Computed values

Within HISS, F_O in a-InGaZnO4 (O site with Zn–O = 1.91 Å and In–O = 2.16, 2.16, 2.29 Å before defect formation, E_F = E_CBM, chemical potentials from ½F2 and ½O2) (remark: a learned potential made the glass; not checked against measurements; one site in one model) is found to have a formation energy (charge +1) of -0.39 eV. Within DD-PBE0 on HSE06 geometries, carbon on the oxygen site next to germanium on the silicon site in quartz (SiO2) (space group P3221) (charge 0, spin 1, about C1 symmetry, nucleus: O with 1 Si at 1.61 Å and 1 Ge at 1.74 Å, 2.96 Å from the atom with the most spin) is found to have an isotropic ¹⁷O hyperfine coupling a of -8.31 MHz, an axial ¹⁷O hyperfine coupling b (A∥ = a + 2b) of -2.42 MHz, a quadrupole coupling eQVzz/h of ¹⁷O of -6.48 MHz and a net spin on the atom (in its Voronoi cell) of 0.029 electrons. Within HSE06 ΔSCF on r²SCAN+rVV10 geometries, a C atom (in C12H33HfN4; bonded to 3 H and C; one of 4 alike) of reacted Hf(NEtMe)4 (turned into C12H33HfN4 (with H from the slab, on O and Zr)) on hydroxylated monoclinic ZrO2(-111) surface (4.5 bridging OH/nm²) (surface coverage 0.75 nm⁻²) (remark: its lab check passed, but had no case like this; other products may be lower) is found to have a core-level C 1s binding energy (from the vacuum level of the adsorbate-free surface, calibrated to one measured line) of 289.28 eV. Within a mean-field microkinetic model on r²SCAN+rVV10//rev-vdW-DF2 (worse than guessing on published processes), thermal ALD of Ru on Ru(0001) using Ru(CH2CHCH2)2(COD) followed by N2O (doses: 10 Pa for 2 s then 100 Pa for 10 s, with 5 s purges, cod: 1,5-cyclooctadiene) (remark: this model missed its lab check; the model has no sink for the precursor's carbon, so any that stays limits growth; no growth of Ru, with solid C favoured; that may be false, as this functional puts deposition too far uphill) is found to have a net Ru growth per cycle (100 °C) of 0.00 atoms/nm², a net Ru growth per cycle (200 °C) of 0.00 atoms/nm² and a net Ru growth per cycle (300 °C) of 0.00 atoms/nm².